[HISS] interstitial H near the Si(110)/SiO2 interface, amorphous SiO2 layer, 4.4 Å away from interface 1, bonded to 1 oxygen when the charge is +1 and to 1 silicon when it is -1 (remark: one site in one model; its rebonding leaves an atom further out short of a bond; its depth differs with its charge; the same calculation in HSE06 missed its lab check): ε(+1/-1) − E_VBM, Si = 0.80 eV